When the (001) surface of rock-salt SrO (space group Fm-3m) (7.8 Å film) is calculated with DFT-PBEsol (remark: doubtful: it includes the strain energy of another functional's geometry), the surface energy is 0.6 J m⁻². When a (1 0 0)-oriented surface of Al<sub>5</sub>As<sub>2</sub>Sb<sub>3</sub> (space group I-4m2, No. 119) (thickness t = 4.2 Å) is calculated with DFT-PBE, the electron affinity is 3.7 eV.